beta-aluminum titanate (010) surface (Cmcm), 2 O termination above 2 Al, from the bulk band edges
functional: HSE06
valence band maximum below the vacuum level: 9.08 eV

Li(NH$_{3}$)At (P2$_{1}$)
functional: HSE06
calculated monolayer energy gap: 4.28 eV

Cu2Al3 (P-3m1), (10-10) surface, ending in half a plane of Al over CuAl
functional: r²SCAN
Al surface-atom displacement along the outward normal, referenced to the slab center: -0.03 angstrom

NpH$_{2}$Br (R$\bar{3}$m)
functional: r2SCAN+rVV10
depth of the monolayer conduction band minimum below the vacuum level: 3.90 eV
monolayer thickness between outermost atomic centers: 7.28 angstrom
relaxation strain of the exfoliated layer: 0.0 %
interlayer d-spacing of the bulk: 10.40 angstrom
shortest interlayer contact distance d$_{min}$: 3.84 angstrom